First-principles data

| Crystal | Symmetry | Method | Remark | Ratio of bulk modulus to shear modulus | Longitudinal sound velocity [km s⁻¹] | Speed of sound (transverse waves) [km s⁻¹] | Debye velocity [km s⁻¹] | θ_Debye [K] | κL,min [W/(m·K)] |
|---|---|---|---|---|---|---|---|---|---|
| VN₂F₄ | No. 10 | r2SCAN+U+rVV10 | - | 2.08 | 3.30 | 1.79 | 2.00 | 242 | 0.63 |
| AlGeS | R-3m | r2SCAN+rVV10 | - | 1.61 | 4.82 | 2.81 | 3.12 | 331 | 0.74 |
| CrZr₂Se₄ | No. 12 | r2SCAN | metallic, and in good metals electrons carry most of the heat | 1.52 | 4.30 | 2.54 | 2.82 | 299 | 0.66 |
| Cs₂CO₃ | No. 14 | r2SCAN | - | 2.42 | 2.86 | 1.48 | 1.65 | 178 | 0.42 |
| ScPtAg | No. 63 | r2SCAN | metallic, and in good metals electrons carry most of the heat | 3.30 | 3.95 | 1.84 | 2.07 | 237 | 0.63 |
| Ti3AuC | Cmcm | r2SCAN | metallic, and in good metals electrons carry most of the heat | 2.02 | 5.90 | 3.23 | 3.60 | 439 | 1.2 |
| Sr₃BiSe₄ | No. 139 | r2SCAN+rVV10 | metallic, and in good metals electrons carry most of the heat | 2.09 | 3.89 | 2.10 | 2.35 | 225 | 0.47 |
| Ti₆SnBi | No. 200 | r2SCAN | metallic, and in good metals electrons carry most of the heat | 1.90 | 5.16 | 2.87 | 3.20 | 359 | 0.87 |
| SrV₂TeO₈ | No. 12 | r2SCAN | - | 1.85 | 4.73 | 2.65 | 2.95 | 352 | 0.89 |
| Cr₂Co₃Ir₃ | No. 6 | r2SCAN | metallic, and in good metals electrons carry most of the heat | 1.75 | 5.18 | 2.95 | 3.28 | 418 | 1.1 |
| MnPd4Pt | P2/m | r2SCAN | metallic, and in good metals electrons carry most of the heat | 3.04 | 4.57 | 2.19 | 2.46 | 297 | 0.82 |
| BeBrCl | Ima2 | r2SCAN+rVV10 | - | 1.55 | 2.84 | 1.67 | 1.86 | 191 | 0.41 |